DFT results

crystal; symmetry; system; method; result
Ba2Ag4SnGe3; Amm2; -; PET-MAD-S 1.6 (machine-learned potential); average volume per atom 23.9 Å3/atom
MgNiP2O7; C2; S atom occupying an O lattice site (site 1 of 4), 1 in 21; HSE06; "computed largest energy gap near the Fermi level 5.003 eV; computed occupied-unoccupied gap 5.003 eV; net μ_spin per cell 6 μ_B; largest single-site spin moment (m_max) 1.775 μ_B"